Simulation summary

TiCoGe [P-62m, No. 189] | r2SCAN | density 7.27 g/cm³ | energy above competing phases -16 meV/atom | cohesive energy 5.00 eV/atom | states at Fermi level 0.29 per eV per atom